1. Hf(OMe)4 adsorbed on W(110), with half a layer of O in threefold hollows (2×1), intact molecule, surface coverage 0.88 nm^-2: r²SCAN+rVV10 (remark: not checked against measurements; counts from the monomer, though the vapour can be largely dimers) ΔE_ads (negative means binding) -2.62 eV
2. Ru(acac)3 adsorbed on Ru/Si-terminated CsCl-type RuSi(110), acac: acetylacetonate: r²SCAN+rVV10//rev-vdW-DF2 (remark: the same calculation in rev-vdW-DF2 missed its lab check) binding energy to the surface (negative if bound) -1.40 eV, E_f (vs. Ru(s), CH4(g), H2O(g), H2(g)) 17.52 eV
3. C6H6 adsorbed on the Ir(111) surface: RPBE//rev-vdW-DF2 (remark: the same calculation in rev-vdW-DF2 missed its lab check) binding energy to the surface (negative if bound) -0.50 eV, formation energy relative to CH4(g) and H2(g) 6.50 eV
4. Si2Cl6/H(1 ML, fcc)/Ru(0001), intact molecule, surface coverage 0.99 nm^-2: r²SCAN+rVV10 (remark: not checked against measurements) ΔE_ads (negative means binding) -0.57 eV
5. AlCl3 adsorbed on the amorphous HfO2 surface carrying 6.7 OH per square nanometre, intact molecule, surface coverage 0.84 nm^-2: HSE06-D3//r²SCAN+rVV10 (remark: not checked against measurements; one small patch, and a learned potential made the glass; counts from the monomer, though the vapour can be largely dimers; a bond of the surface opens) ΔE_ads (negative means binding) -3.13 eV
6. thiophene adsorbed on bare θ-TaN(0001), ending in Ta, coverage 1.12 per nm², intact: r²SCAN+rVV10 (remark: this method missed its lab check; the surface is metastable, as it has a lower form; at best metastable, as a reacted form is lower in r2SCAN+rVV10) ΔE_ads (negative means binding) -4.12 eV
7. SiH(NMe2)3 adsorbed on bare rutile SnO2(110), intact molecule, surface coverage 0.78 nm^-2: rev-vdW-DF2//r²SCAN+rVV10 (remark: not checked against measurements; depends on the slab's thickness; at best metastable, as a reacted form is lower in r2SCAN+rVV10) ΔE_ads (negative means binding) -1.99 eV
8. Si-terminated hexagonal MoSi2(10-11) with adsorbed H2O: optB88-vdW//rev-vdW-DF2 (remark: the same calculation in rev-vdW-DF2 missed its lab check) binding energy to the surface (negative if bound) -0.38 eV
9. Hacac(enol)/clean GaAs(110) adsorption system, intact molecule, surface coverage 0.74 nm^-2: rev-vdW-DF2//r²SCAN+rVV10 (remark: the same calculation in r2SCAN+rVV10 missed its lab check) ΔE_ads (negative means binding) -0.83 eV
10. P(NMe2)3 adsorbed on hydroxylated α-Al2O3(0001), with 15.3 bridging OH per nm², intact molecule, surface coverage 0.73 nm^-2: HSE06-D3//r²SCAN+rVV10 (remark: not checked against measurements) ΔE_ads (negative means binding) -1.03 eV
11. BCl3 adsorbed on the Mo(111) surface: rev-vdW-DF2 (remark: this method missed its lab check) binding energy to the surface (negative if bound) -2.58 eV, reaction energy to form it from the gases HCl, BH3 and H2 -4.99 eV
12. Mo(CO)6/a-SiO2 (4.1 F nm⁻²), intact molecule, surface coverage 0.69 nm^-2: RPBE-D3//r²SCAN+rVV10 (remark: not checked against measurements; one small patch, and a learned potential made the glass; the surface is metastable, as it has a lower form) ΔE_ads (negative means binding) -0.57 eV
13. SiH3(NMe2) adsorbed on fluorinated β-Ga2O3(010), with 2.9 terminal F and 8.7 bridging F per nm², intact molecule, surface coverage 0.73 nm^-2: HSE06-D3//r²SCAN+rVV10 (remark: not checked against measurements; the surface is metastable, as it has a lower form) ΔE_ads (negative means binding) -1.67 eV
14. pyrrole adsorbed on 4H-SiC(0001), with one OH on each top Si atom, coverage 1.02 per nm², intact: rev-vdW-DF2//r²SCAN+rVV10 (remark: not checked against measurements; an idealized termination) ΔE_ads (negative means binding) -0.38 eV
15. SiMe3(NMe2) adsorbed on Si(100)-(2×1), with one NH2 and one H on each dimer, and every NH2 on the same side of the row, intact molecule, surface coverage 0.85 nm^-2: HSE06-D3//r²SCAN+rVV10 (remark: not checked against measurements) ΔE_ads (negative means binding) -0.61 eV
16. HCl adsorbed on Ge(111)-(1×1)-Cl with monolayer Cl termination of the top Ge atoms, intact molecule, surface coverage 0.80 nm^-2: HSE06-D3//r²SCAN+rVV10 (remark: not checked against measurements) ΔE_ads (negative means binding) -0.16 eV
17. Al(Me-amd)(CH3)2 adsorbed on Co(0001), Me-amd: N,N'-dimethylacetamidinate: optB88-vdW//rev-vdW-DF2 (remark: the same calculation in rev-vdW-DF2 missed its lab check) binding energy to the surface (negative if bound) -1.74 eV, E_f (vs. Al(s), CH4(g), NH3(g), H2(g)) 2.56 eV
18. Hf(NEt2)4 adsorbed on β-Si3N4(0001) with 6.0 NH2 and 6.0 NH per nm², coverage 0.67 per nm², intact: HSE06-D3//r²SCAN+rVV10 (remark: not checked against measurements) ΔE_ads (negative means binding) -1.07 eV
19. CO/Rh(111), clean surface, intact molecule, surface coverage 1.01 nm^-2: vdW-DF2 (remark: the same calculation in r2SCAN+rVV10 missed its lab check) ΔE_ads (negative means binding) -1.32 eV
20. tricarbonyl(1,3-cyclohexadiene)ruthenium adsorbed on TiN(111), with a full layer of O in the places of the next N, and H on one O in three, intact molecule, surface coverage 1.08 nm^-2: r²SCAN+rVV10 (remark: not checked against measurements; an idealized termination) ΔE_ads (negative means binding) -0.90 eV
21. AlI adsorbed on Al/Rh-terminated RhAl(110): RPBE//rev-vdW-DF2 (remark: the same calculation in rev-vdW-DF2 missed its lab check) binding energy to the surface (negative if bound) -2.69 eV, energy of formation from Al(s), HI(g) and H2(g) -2.29 eV
22. adsorbed TiBr4 on Si-terminated C54-TiSi2(111): RPBE//rev-vdW-DF2 (remark: the same calculation in rev-vdW-DF2 missed its lab check; some starts fell apart, so it may be short-lived) binding energy to the surface (negative if bound) 0.54 eV, energy of formation from Ti(s), HBr(g) and H2(g) -4.22 eV
23. RuO4 on the bare Cu2O(111) surface, intact molecule, surface coverage 0.81 nm^-2: ωB97M-V//r²SCAN+rVV10 (remark: not checked against measurements; partly dissociated, with a bond stretched by over 18%; a bond of the surface opens) ΔE_ads (negative means binding) -1.85 eV
24. adsorbed SiI4 on Co/Si-terminated CoSi(100): optB88-vdW//rev-vdW-DF2 (remark: the same calculation in rev-vdW-DF2 missed its lab check; an adsorbate has partly split) binding energy to the surface (negative if bound) -3.48 eV, reaction energy to form it from the gases HI, SiH4 and H2 -6.22 eV
25. CO2 adsorbed on hydroxylated monoclinic ZrO2(-111), with 4.5 bridging OH per nm², coverage 0.75 per nm², intact: HSE06-D3//r²SCAN+rVV10 (remark: not checked against measurements; a bond of the surface opens) ΔE_ads (negative means binding) -1.32 eV
26. AlCl3 on the bare GaSb(110) surface, intact molecule, surface coverage 0.63 nm^-2: RPBE-D3//r²SCAN+rVV10 (remark: the same calculation in r2SCAN+rVV10 missed its lab check; counts from the monomer, though the vapour can be largely dimers) ΔE_ads (negative means binding) -1.57 eV
27. H2O2 adsorbed on a free monolayer of h-BN, coverage 0.74 per nm², intact: HSE06-D3//r²SCAN+rVV10 (remark: not checked against measurements) ΔE_ads (negative means binding) -0.19 eV
28. dicobalt hexacarbonyl tert-butylacetylene adsorbed on bare bixbyite Y2O3(111), intact molecule, surface coverage 0.52 nm^-2: ωB97M-V//r²SCAN+rVV10 (remark: not checked against measurements) ΔE_ads (negative means binding) -2.71 eV
29. MeOH adsorbed on Si0.5Ge0.5(100)-(2×1), with one Cl on each dimer atom, coverage 0.82 per nm², intact: r²SCAN+rVV10 (remark: not checked against measurements; one random arrangement of the alloy) ΔE_ads (negative means binding) -0.34 eV
30. TiCl4/wz-ZnO(10-10), hydroxylated (terminal OH: 3.0 nm⁻², bridging OH: 3.0 nm⁻², H2O: 3.0 nm⁻²), intact molecule, surface coverage 0.75 nm^-2: HSE06-D3//r²SCAN+rVV10 (remark: not checked against measurements; partly dissociated, with a bond stretched by over 18%; a bond of the surface opens) ΔE_ads (negative means binding) -2.15 eV
31. HI on Al-terminated θ-CuAl2(001): rev-vdW-DF2 (remark: this method missed its lab check; some starts fell apart, so it may be short-lived) binding energy to the surface (negative if bound) -0.33 eV
32. AlHMe2 adsorbed on bare anatase TiO2(101), intact molecule, surface coverage 0.86 nm^-2: rev-vdW-DF2//r²SCAN+rVV10 (remark: not checked against measurements; counts from the monomer, though the vapour can be largely dimers) ΔE_ads (negative means binding) -1.74 eV